Calculated properties

Compound	Symmetry	System	Method	Ionization potential [eV]
MgZn2BeO4	I-42m, #121	(110)-oriented surface, terminated by MgBeO2 over O, from the bulk band edges	r2SCAN	5.96